Simulation summary

Y2Pt5Si2 in P4/mmm
functional: HSE06
formation energy: -1.3 eV per atom

BeHg$_{3}$S$_{4}$ in P-43m, +2.4% isotropic strain within the (001) plane
functional: HSE06
mean electron effective mass: 0.14 electron masses

LaYCu$_{2}$O$_{4}$ in P-3m1
functional: r2SCAN
volume: 17 Å³ per atom

Ni$_{4}$In$_{3}$Sn$_{2}$Sb in P3m1, (0001)-plane biaxial strain: -3.6%, cell clamped out of plane
functional: CHGNet 0.3.0 (machine-learned potential)
energy relative to the unstrained cell: 31.47 meV/atom
mean in-plane stress, positive in tension: -8.003 GPa